Computed values

an O vacancy with added 2 H near the interface of amorphous Al2O3 on amorphous InGaZn4O7, 0.1 Å into the amorphous Al2O3 from interface 1 by HSE06 hybrid DFT (remark: one site in one model; a nearby site is lower; a lower state of another sort isn't counted; a lower structure may be missing; the passivant doesn't stay bonded at the defect; not checked against measurements) -> energy of reaction for passivation, atoms referenced to H2 molecules, Fermi energy at midgap of a-InGaZn4O7 (negative = exothermic) -1.82 eV
V_O + H near the interface of a-HfO2 on a-In2O3, 6.5 Å into the amorphous In2O3 from interface 1 by r2SCAN meta-GGA (remark: one site in one model; a lower structure may be missing; the passivant doesn't stay bonded at the defect; a nearby site is lower; a lower state of another sort isn't counted; its depth differs with its charge; not checked against measurements) -> energy of reaction for passivation, atoms referenced to H2 molecules, Fermi energy at midgap of a-In2O3 (negative = exothermic) -2.10 eV
O vacancy with 2 added H atoms near the amorphous HfO2/amorphous In3GaZn2O8 interface, 0.5 Å into the amorphous In3GaZn2O8 from interface 1 by HSE06 hybrid DFT (remark: one site in one model; a lower structure may be missing; the passivant doesn't stay bonded at the defect; a nearby site is lower; a lower state of another sort isn't counted; includes a wider rearrangement of the stack; not checked against measurements) -> energy of reaction for passivation, atoms referenced to H2 molecules, Fermi energy at midgap of a-In3GaZn2O8 (negative = exothermic) -1.92 eV
O dangling bond (backed by one Si) with added H near the interface of SiO2 on Si(001) (model 4), 3.1 Å into the amorphous SiO2 from interface 2 by r2SCAN meta-GGA (remark: one site in one model; a lower structure may be missing; the same calculation in HSE06 missed its lab check) -> passivation energy relative to H2 molecules (negative if exothermic) with the Fermi level at Si midgap -1.59 eV
near-interfacial V_O (H added) in Si4O5N2/Si(001), 0.3 Å into the amorphous Si4O5N2 from interface 1 by HSE06 hybrid DFT (remark: one site in one model; not checked against measurements) -> passivation energy relative to H2 molecules (negative if exothermic) with the Fermi level at Si midgap 0.28 eV
V_O + H near the interface of a-HfO2 on a-InGaZnO4, 0.0 Å into the amorphous HfO2 from interface 1 by HISS (remark: one site in one model; includes a wider rearrangement of the stack; a lower structure may be missing; the passivant doesn't stay bonded at the defect; its depth differs with its charge; not checked against measurements) -> energy of reaction for passivation, atoms referenced to H2 molecules, Fermi energy at midgap of a-InGaZnO4 (negative = exothermic) -2.29 eV
an O vacancy with added H near the interface of amorphous Al2O3 on amorphous In3GaZn2O8, 0.4 Å into the amorphous Al2O3 from interface 2 by HISS (remark: one site in one model; a nearby site is lower; a lower state of another sort isn't counted; includes a wider rearrangement of the stack; a lower structure may be missing; the passivant doesn't stay bonded at the defect; its depth differs with its charge; not checked against measurements) -> energy of reaction for passivation, atoms referenced to H2 molecules, Fermi energy at midgap of a-In3GaZn2O8 (negative = exothermic) -1.17 eV
As dangling bond (backed by one As, one Ga and one In) with added H near the interface of Al2O3 on As-terminated In0.5Ga0.5As(001), 0.9 Å into the In0.5Ga0.5As from interface 1, the upper As-terminated (001) face of In0.5Ga0.5As against Al2O3 by r2SCAN meta-GGA (remark: one site in one model; a lower structure may be missing; not checked against measurements) -> passivation reaction energy E_r (products minus reactants) using H2 molecules as the reference, with the Fermi level halfway between the In0.5Ga0.5As band edges -0.36 eV
Ge dangling bond (backed by three Ge) with added H near the interface of GeO2 on Ge(001) (model 2), 2.3 Å into the Ge from interface 1 by HSE06 hybrid DFT (remark: one site in one model; a lower structure may be missing; not checked against measurements) -> passivation energy relative to H2 molecules (negative if exothermic) with the Fermi level at Ge midgap -0.51 eV
Ge on Si's site with added H near the interface of amorphous SiO2 on amorphous InGaZnO4 (model 2), 2.5 Å into the amorphous SiO2 from interface 1 by r2SCAN meta-GGA (remark: one site in one model; not checked against measurements) -> energy of reaction for passivation, atoms referenced to H2 molecules, Fermi energy at midgap of a-InGaZnO4 (negative = exothermic) -1.15 eV
an N dangling bond (backed by two Si) with added H near the interface of SiO2 on Si3N4, 6.0 Å into the amorphous Si3N4 from interface 2 by r2SCAN meta-GGA (remark: one site in one model; a lower structure may be missing; not checked against measurements) -> energy of reaction for passivation, atoms referenced to H2 molecules, Fermi energy at midgap of a-Si3N4 (negative = exothermic) -1.52 eV
regular C-C bond with added H near the interface of SiO2 on the polar faces of 4H-SiC (model 4), 1.1 Å into the 4H-SiC from interface 1, the Si face, (0001), of 4H-SiC against SiO2 by HISS (remark: one site in one model; the passivant doesn't stay bonded at the defect; the defect moves or rebonds away from this site; not checked against measurements) -> reaction energy of defect passivation against molecular H2, with the Fermi level half the band gap above the 4H-SiC valence band edge (positive if endothermic, negative if exothermic) 0.68 eV
an O vacancy with added H near the interface of amorphous Al2O3 on β-Ga2O3(-201), 1.1 Å into the β-Ga2O3 from interface 1 by HISS (remark: one site in one model; the passivant doesn't stay bonded at the defect; its depth differs with its charge; not checked against measurements) -> passivation reaction energy (negative if exothermic) exchanging atoms with H2 molecules (Fermi level at mid-gap of β-Ga2O3) -1.17 eV
Ge dangling bond (backed by two Si and one Ge) with added H near the interface of SiO2 on relaxed Si0.5Ge0.5(001), 0.9 Å into the Si0.5Ge0.5 from interface 1 by HISS (remark: one site in one model; a lower structure may be missing; the same calculation in HSE06 missed its lab check) -> passivation reaction energy E_r (products minus reactants) using H2 molecules as the reference, with the Fermi level halfway between the Si0.5Ge0.5 band edges -1.07 eV
V_O + H near the interface of a-Al2O3 on a-InGaZnO4, 6.6 Å into the amorphous InGaZnO4 from interface 2 by r2SCAN meta-GGA (remark: one site in one model; a lower structure may be missing; the passivant doesn't stay bonded at the defect; includes a wider rearrangement of the stack; not checked against measurements) -> energy of reaction for passivation, atoms referenced to H2 molecules, Fermi energy at midgap of a-InGaZnO4 (negative = exothermic) -1.50 eV
threefold-coordinated Ge site (two Ge neighbors, one O neighbor) with H added to its dangling bond near the Al2O3/Ge(001) boundary, 0.2 Å into the Ge from interface 2, the lower (001) face of Ge against Al2O3 by HISS (remark: one site in one model; a lower structure may be missing; not checked against measurements) -> passivation energy relative to H2 molecules (negative if exothermic) with the Fermi level at Ge midgap -0.74 eV
O dangling bond (backed by one Si) with added H near the interface of SiO2 on Si0.75Ge0.25(001) strained to Si, 5.4 Å into the amorphous SiO2 from interface 1 by r2SCAN meta-GGA (remark: one site in one model; a lower structure may be missing; the same calculation in HSE06 missed its lab check) -> passivation reaction energy E_r (products minus reactants) using H2 molecules as the reference, with the Fermi level halfway between the Si0.75Ge0.25 band edges -2.10 eV
N dangling bond (backed by three Ga) with added H near the interface of SiO2 on the polar faces of GaN, 1.1 Å into the GaN from interface 2, the N face, (000-1), of GaN against SiO2 by r2SCAN meta-GGA (remark: one site in one model; a lower structure may be missing; not checked against measurements) -> passivation reaction energy E_r (products minus reactants) using H2 molecules as the reference, with the Fermi level halfway between the GaN band edges -2.27 eV
near-interface O vacancy with 2 incorporated H atoms in an amorphous Al2O3/bixbyite In2O3(001) stack, 7.3 Å into the bixbyite In2O3 from interface 1 by r2SCAN meta-GGA (remark: one site in one model; the passivant doesn't stay bonded at the defect; an unsure charge correction; not checked against measurements) -> passivation reaction energy with respect to H2 molecules, with the Fermi level at midgap of bixbyite In2O3 (negative = exothermic) -1.63 eV
V_O + H near the interface of a-HfO2 on a-InGaZn4O7, 1.0 Å into the amorphous HfO2 from interface 1 by HISS (remark: one site in one model; the defect moves or rebonds away from this site; a lower structure may be missing; the passivant doesn't stay bonded at the defect; includes a wider rearrangement of the stack; its depth differs with its charge; not checked against measurements) -> energy of reaction for passivation, atoms referenced to H2 molecules, Fermi energy at midgap of a-InGaZn4O7 (negative = exothermic) -1.82 eV
near-interface N_O plus H in an a-HfO2/a-InGa3Zn2O8 stack, 6.4 Å into the amorphous InGa3Zn2O8 from interface 1 by r2SCAN meta-GGA (remark: one site in one model; the passivant doesn't stay bonded at the defect; not checked against measurements) -> energy of reaction for passivation, atoms referenced to H2 molecules, Fermi energy at midgap of a-InGa3Zn2O8 (negative = exothermic) -2.32 eV
Si dangling bond (backed by two Ge and one O) with added H near the interface of HfO2/SiO2 on Si0.75Ge0.25(001) strained to Si, 0.4 Å into the Si0.75Ge0.25 from interface 4, the lower (001) face of Si0.75Ge0.25 against SiO2 by HISS (remark: one site in one model; a lower structure may be missing; the same calculation in HSE06 missed its lab check) -> passivation reaction energy E_r (products minus reactants) using H2 molecules as the reference, with the Fermi level halfway between the Si0.75Ge0.25 band edges -1.45 eV
an O vacancy with added 2 H near the interface of amorphous HfO2 on amorphous SiO2, 0.3 Å into the amorphous HfO2 from interface 1 by HSE06 hybrid DFT (remark: one site in one model; a lower structure may be missing; not checked against measurements) -> energy of reaction for passivation, atoms referenced to H2 molecules, Fermi energy at midgap of a-HfO2 (negative = exothermic) 0.03 eV
O vacancy with 2 added H atoms near the amorphous Al2O3/amorphous InGa3Zn2O8 interface, 1.1 Å into the amorphous InGa3Zn2O8 from interface 1 by HISS (remark: one site in one model; a lower structure may be missing; the passivant doesn't stay bonded at the defect; includes a wider rearrangement of the stack; not checked against measurements) -> energy of reaction for passivation, atoms referenced to H2 molecules, Fermi energy at midgap of a-InGa3Zn2O8 (negative = exothermic) -2.77 eV
near-interfacial V_O (H added) in HfO2/Si(001), 0.3 Å into the amorphous HfO2 from interface 1, the upper (001) face of Si against HfO2 by HISS (remark: one site in one model; the defect moves or rebonds away from this site; a nearby site is lower; the passivant doesn't stay bonded at the defect; includes a wider rearrangement of the stack; not checked against measurements) -> passivation energy relative to H2 molecules (negative if exothermic) with the Fermi level at Si midgap -1.12 eV
As dangling bond (backed by two Ga and one As) with added H near the interface of Al2O3 on As-terminated GaAs(001), 1.2 Å into the GaAs from interface 2, the lower As-terminated (001) face of GaAs against Al2O3 by r2SCAN meta-GGA (remark: one site in one model; a lower structure may be missing; not checked against measurements) -> passivation reaction energy E_r (products minus reactants) using H2 molecules as the reference, with the Fermi level halfway between the GaAs band edges 0.50 eV
O vacancy with added 2 H near the interface of orthorhombic Hf0.5Zr0.5O2(100) on amorphous SiO2, 0.3 Å into the orthorhombic Hf0.5Zr0.5O2 from interface 1 by r2SCAN meta-GGA (remark: one site in one model; not checked against measurements) -> passivation reaction energy (negative if exothermic) exchanging atoms with H2 molecules (Fermi level at mid-gap of orthorhombic Hf0.5Zr0.5O2) -0.39 eV
Se vacancy with added 2 H near the interface of amorphous HfO2 on monolayer WSe2, 1.6 Å into the monolayer WSe2 from interface 1 by r2SCAN+rVV10 (remark: one site in one model; not checked against measurements) -> passivation reaction energy (negative if exothermic) exchanging atoms with H2 molecules (Fermi level at mid-gap of monolayer WSe2) -0.56 eV